Simulation summary

crystal & system & functional & F_restoring on SiH at t = 76.25 fs [eV/Å] & F_restoring on SiH at t = 94.46 fs [eV/Å] & F_restoring on SiH at t = 115.8 fs [eV/Å] \\
\hline
clean Si(100)-p(2×2) buckled-dimer surface after addition of 3.4 H atoms per nm² & recoil ejection of SiH from the surface, 9.649 eV center-of-mass recoil of SiH along the outward normal, with its Si atom 1.39 Å below the highest atom and 3 Si-Si bonds to the substrate, cell area 1.18 nm², T = 0 K, one trajectory & r2SCAN molecular dynamics & 0.45 & 0.51 & 0.41 \\